{"formula": "MnCl2", "sg": "P-1", "case": "element: Mn", "xc": "r2SCAN+U+V (U and V by linear response)", "largest moment of an atom by r2SCAN+U+V [μB]": 4.57}
{"formula": "FeMoCl6", "sg": "P-31c", "case": "element: Mo", "xc": "r2SCAN+U+V (U and V by linear response)", "largest moment of an atom by r2SCAN+U+V [μB]": 4.11}
{"formula": "Rb2NiPdF6", "sg": "R3m", "case": "element: Pd", "xc": "r2SCAN+U+V (U and V by linear response)", "largest moment of an atom by r2SCAN+U+V [μB]": 1.75}
{"formula": "FeF3", "sg": "P6/mmm", "case": "element: Fe", "xc": "r2SCAN+U+V (U and V by linear response)", "largest moment of an atom by r2SCAN+U+V [μB]": 4.10}
{"formula": "MnNbI4", "sg": "P-3m1", "case": "element: Nb", "xc": "r2SCAN+U+V (U and V by linear response)", "largest moment of an atom by r2SCAN+U+V [μB]": 4.67}
{"formula": "Mn2CrCl6", "sg": "Pnnm", "case": "element: Cr", "xc": "r2SCAN+U+V (U and V by linear response)", "largest moment of an atom by r2SCAN+U+V [μB]": 4.51}
{"formula": "LiMnBr3", "sg": "P6_322", "case": "element: Mn", "xc": "r2SCAN+U+V (U and V by linear response)", "largest moment of an atom by r2SCAN+U+V [μB]": 4.63}
{"formula": "CoMnF6", "sg": "P-1", "case": "element: Co", "xc": "r2SCAN+U+V (U and V by linear response)", "largest moment of an atom by r2SCAN+U+V [μB]": 3.30}
{"formula": "Li4Fe3CrO8", "sg": "R-3m", "case": "element: Fe", "xc": "r2SCAN+U+V (U and V by linear response)", "largest moment of an atom by r2SCAN+U+V [μB]": 4.03}
{"formula": "CrF2", "sg": "I4/mcm", "case": "element: Cr", "xc": "r2SCAN+U+V (U and V by linear response)", "largest moment of an atom by r2SCAN+U+V [μB]": 3.00}
{"formula": "KCuNiF6", "sg": "P4_2/mmc", "case": "element: Cu", "xc": "r2SCAN+U+V (U and V by linear response)", "largest moment of an atom by r2SCAN+U+V [μB]": 1.74}
{"formula": "KOs2O5F", "sg": "I4_1md", "case": "element: Os", "xc": "r2SCAN+U+V (U and V by linear response)", "largest moment of an atom by r2SCAN+U+V [μB]": 1.22}
{"formula": "MnPdF4", "sg": "Pmn21", "case": "element: Pd", "xc": "r2SCAN+U+V (U and V by linear response)", "largest moment of an atom by r2SCAN+U+V [μB]": 4.24}
{"formula": "CrSbSe3", "sg": "Pnma", "case": "element: Cr", "xc": "r2SCAN+U+V (U and V by linear response)", "largest moment of an atom by r2SCAN+U+V [μB]": 3.35}
{"formula": "CoFe2F6", "sg": "P4_2/mnm", "case": "element: Fe", "xc": "r2SCAN+U+V (U and V by linear response)", "largest moment of an atom by r2SCAN+U+V [μB]": 3.47}
{"formula": "K2NiPdF6", "sg": "P4/mmm", "case": "element: Pd", "xc": "r2SCAN+U+V (U and V by linear response)", "largest moment of an atom by r2SCAN+U+V [μB]": 1.75}